Computed values

DFT (PBEsol) run on (101) surface of α-cristobalite SiO2 with 4.9 Q³ silanols/nm², band of the O-H stretch of hydrogen-bonded OH bonded to Hf (one mode per cell) at the reacting site before the step O-Hf(C5H5)(NMe2)(OH)* + H2O → O-Hf(C5H5)(OH)2* + HNMe2 (earlier: HfCp(NMe2)3 binds at O-H and loses NMe2 as HNMe2, then H2O replaces the grafted group's NMe2 with OH, releasing HNMe2), 1.6 nm² per periodic cell (remark: such values missed their lab check in r2SCAN+rVV10) finished: harmonic normal-mode frequency = 3440 cm^-1